Simulation summary

| compound | method | remark | result |
|---|---|---|---|
| rhodium(001)/scandium phosphate (100) | r2SCAN+rVV10 | - | metal–substrate distance 1.96 Å |
| film of pentaniobium trisilicide (100) [I4/mcm] on barium telluride (100) [Fm-3m] | r2SCAN+rVV10 | - | shortest interatomic distance across the interface 2.90 Å |
| 2L-Al2Si2O5(OH)4 (SG 1) | r2SCAN+rVV10 | this method failed a lab check: normal stiffness | normal stiffness 96.5 GPa/nm |
| gallium phosphide (001) contacted by titanium carbide | r²SCAN | - | interface energy E_int 0.419 J m⁻² |